First-principles data

Formula, Space group, System, Method, Remark, Volume per atom [Å3/atom]
rhombohedral YCaSe2, No. 166, "biaxial ε_∥ = +1.5%, (0001) plane", PET-MAD-S 1.6 (machine-learned potential), -, 25.2
rock salt CrC, -, "biaxial ε_∥ = -2%, (001) plane", r²SCAN, doubtful, 8.7
rhombohedral ordered Ba0.5Sr0.5S0.5Te0.5, No. 160, -, r2SCAN+rVV10, -, 34.6
ZnCdSe2, R3m, -, GGA-PBEsol, -, 25.2
SiGeO4, P-3m1, -, rVV10, -, 10.5
trigonal ordered Mg0.25Cd0.75S0.25Se0.75, No. 156, -, r²SCAN, -, 27.3
Sr3Pb3N2Bi2, P-3m1, at 1 GPa, PET-OMat-S (machine-learned potential), -, 27.9
DyRbSe2, R-3m, -, GGA-PBEsol, -, 29.6